Calculated properties

When AlP(110)/Bi4Ge3O12(110) is calculated with r2SCAN+rVV10, the work of separation is 1.47 J/m², the shortest distance across is 1.77 Å and the interface dipole is 0.358 eV.